First-principles data

* InAlS<sub>3</sub> (Cmc2<sub>1</sub>), S-site P (P<sub>S</sub>): r²SCAN+rVV10 room-temperature linewidth of the acceptor emission band 0.40 eV, Huang–Rhys parameter S of the defect center 16.8
* Mg2RhTaO6 (R3), Li on Mg's site: r2SCAN room-temperature linewidth of the acceptor emission band 0.61 eV, Huang–Rhys parameter S of the defect center 13.3